ordered Sn$_{0.5}$Ge$_{0.25}$Si$_{0.25}$O$_{2}$ (Cmm2), neutral tin vacancy defect (site 1 of 2), 24-atom cell by DFT (PBEsol) -> net magnetic moment of the simulation cell (spin only) 3.937 μB, max. atomic spin moment m$_{s}$ 0.469 μB
ordered Sn$_{0.5}$Ge$_{0.125}$Si$_{0.375}$ (Pmm2), arsenic replacing silicon (site 1 of 3), 16.7% As by DFT (PBEsol) (remark: doubtful) -> net magnetic moment of the simulation cell (spin only) 0.000 μB, max. atomic spin moment m$_{s}$ 0.000 μB
Li$_{2}$NbBiO$_{6}$ (R3), neutral lithium vacancy defect (3-fold site), 40-atom cell by r2SCAN meta-GGA -> net magnetic moment of the simulation cell (spin only) 1 μB, max. atomic spin moment m$_{s}$ 0.188 μB
ZnN2O6 (Pa-3), Al substituting for Zn, 1 in 4 by revPBE -> net magnetic moment of the simulation cell (spin only) 1 μB, max. atomic spin moment m$_{s}$ 0.046 μB
ordered Cd$_{0.2}$Zn$_{0.8}$Se (Cm), iodine replacing selenium (site 5 of 5), 1 in 15 by r2SCAN meta-GGA (remark: doubtful: the moment doesn't fit the electron count, so bands are partly filled on this k-mesh) -> net magnetic moment of the simulation cell (spin only) 0.556 μB, max. atomic spin moment m$_{s}$ 0.023 μB
GeSi2N4 (Cc), B substituting for Si (site 2 of 2), 1 in 8 by TASK (remark: doubtful) -> net magnetic moment of the simulation cell (spin only) 0.999 μB
ordered GaAs$_{0.25}$P$_{0.25}$Sb$_{0.5}$ (Pm), neutral interstitial phosphorus, 32-atom cell by r2SCAN meta-GGA -> net magnetic moment of the simulation cell (spin only) 1 μB, max. atomic spin moment m$_{s}$ 0.192 μB
Cd₃SSeTe (No. 156), substitutional P impurity at the Te site (site 1 of 2), 16.7% P doping by DFT (PBEsol) (remark: doubtful) -> net magnetic moment of the simulation cell (spin only) 0.260 μB, max. atomic spin moment m$_{s}$ 0.035 μB
CdZn5O6 (P3m1), In substituting for Zn (site 2 of 5), 20% In by HSEsol (remark: doubtful) -> net magnetic moment of the simulation cell (spin only) 0.280 μB, max. atomic spin moment m$_{s}$ 0.065 μB
InGaAl2N4 (P-42m), neutral N interstitial, 64-atom cell by DFT (PBE) -> net magnetic moment of the simulation cell (spin only) 1 μB, max. atomic spin moment m$_{s}$ 0.488 μB
tetragonal lead titanate, hydrogen replacing oxygen (next to 1 Ti), 16.7% H by PBE0 (remark: doubtful) -> net magnetic moment of the simulation cell (spin only) 0.036 μB, max. atomic spin moment m$_{s}$ 0.023 μB
YSc$_{4}$N$_{5}$ (R$\bar{3}$m), carbon replacing nitrogen (site 1 of 3), 1 in 15 by RPBE (remark: doubtful: the moment doesn't fit the electron count, so bands are partly filled on this k-mesh) -> net magnetic moment of the simulation cell (spin only) 0.682 μB, max. atomic spin moment m$_{s}$ 0.338 μB
CrO$_{3}$ (chromium trioxide) (Ama2), neutral chromium vacancy defect, 32-atom cell by DFT-LDA -> net magnetic moment of the simulation cell (spin only) 0.000 μB, max. atomic spin moment m$_{s}$ 0.000 μB
Sc2In2GaN5 (Cm), neutral N interstitial, 30-atom cell by DFT (PBE) -> net magnetic moment of the simulation cell (spin only) 1 μB, max. atomic spin moment m$_{s}$ 0.247 μB
ordered In$_{0.25}$Ga$_{0.75}$Se (P3m1), tin replacing gallium (site 3 of 3), 16.7% Sn by r2SCAN+D3(BJ) (remark: doubtful) -> net magnetic moment of the simulation cell (spin only) 0.011 μB, max. atomic spin moment m$_{s}$ 0.001 μB
Ge$_{3}$N$_{4}$ (germanium nitride) (P31c), neutral nitrogen vacancy defect (site 2 of 4), 28-atom cell by PBE+D3(BJ) (remark: doubtful: the moment doesn't fit the electron count, so bands are partly filled on this k-mesh) -> net magnetic moment of the simulation cell (spin only) 0.530 μB, max. atomic spin moment m$_{s}$ 0.091 μB